First-principles data

With PET-OMat-S (machine-learned potential), we obtain for Ta2WPtGe4 (Pm) a ΔE_f of 0.05 eV atom⁻¹.
Calculations on orthorhombic Li2TeO4 (Cmcm, orthorhombic) with PBE+D3(BJ) yield an electron band mass of 0.57 m₀.